Calculated properties

Within optB88-vdW on rev-vdW-DF2 geometries, an ordered monolayer of the sulfonic acid C6H6O3S (R-SO3H → RSO3* + ½ H2, R = phenyl) on bare (111)-oriented iridium surface (5.24 molecules per nm², 2 per cell) (remark: not checked against measurements; a thicker slab probably binds a little more strongly) is found to have an average reaction energy per adsorbate (uncoated surface and gas as reference, negative = favourable) of -1.41 eV.
An ordered monolayer of the carboxylic acid C11H5F17O2 (R-COOH → RCOO* + H*, R = 1H,1H,2H,2H-perfluorodecyl, H* on a surface anion) on unpassivated (10-10) face of wurtzite ZnO (2.39 molecules per nm², 2 per cell) was studied in rev-vdW-DF2 (remark: not checked against measurements), where its average reaction energy per adsorbate (uncoated surface and gas as reference, negative = favourable) equals -3.01 eV and its area-normalised energy of reaction between the uncoated substrate and the vapour (negative when exothermic) equals -7.2 eV/nm².
Within r2SCAN+rVV10 on rev-vdW-DF2 geometries, an ordered monolayer of the carboxylic acid C12H22O2 (R-COOH → RCOO* + H*, R = undec-10-enyl, H* on a surface anion) on clean rutile SnO2(110) (2.33 molecules per nm², 1 per cell) (remark: not checked against measurements; sensitive to the slab's thickness) is found to have an average reaction energy per adsorbate (uncoated surface and gas as reference, negative = favourable) of -3.69 eV.
An ordered monolayer of the carboxylic acid C12H24O3 (R-COOH → RCOO* + ½ H2, R = 11-hydroxyundecyl) on bare (111)-oriented aluminum surface (3.63 molecules per nm², 1 per cell) was studied in optB88-vdW on rev-vdW-DF2 geometries (remark: not checked against measurements; a thicker slab binds a little more weakly), where its average reaction energy per adsorbate (uncoated surface and gas as reference, negative = favourable) equals -3.21 eV.